Calculated properties

With hybrid DFT (HSE06), we obtain for Cd6STe5 [P-3m1, #164] a theoretical E_gap of 0.0 eV. Calculations on S6SnTiZr [Cm, #8] (-1.6% biaxial strain parallel to (001)) with DD-RSH-CAM yield a theoretical E_gap of 1.3 eV. Calculations on Al3PSb2 [I-4m2, #119] (-4.5% equibiaxial strain in (001), other strain components zero) with hybrid DFT (HSE06) yield a theoretical E_gap of 1.3 eV. With r2SCAN+SOC, we obtain for NbPd2 [Immm, #71] a theoretical E_gap of 0.0 eV. Calculations on Ge2LaRu2 [I4/mmm, #139] (fixed LaCo2Ge2 cell) with DFT (LDA) yield a theoretical E_gap of 0.0 eV. With HISS+SOC, we obtain for AsAuBa2 [Fm-3m, #225] a theoretical E_gap of 1.0 eV. Calculations on AgAl2Ga4HgY2 [C222, #21] with DFT (r2SCAN) yield a theoretical E_gap of 0.0 eV. With DFT (PBEsol), we obtain for Nb3VAu4Al4 [C2/m] a theoretical E_gap of 0.0 eV. Calculations on InGaSSe [Cm] with HSE06+D3(BJ) yield a theoretical E_gap of 1.3 eV. Calculations on Pd3Pt [Cmmm, #65] with hybrid DFT (HSE06) yield a theoretical E_gap of 0.0 eV. With QSGW, we obtain for F6InNaSn [P312, #149] a theoretical E_gap of 7.1 eV. With hybrid DFT (HSE06), we obtain for C3NbSiW [P3m1, #156] (-0.8% biaxial strain parallel to (10-10)) a theoretical E_gap of 0.0 eV.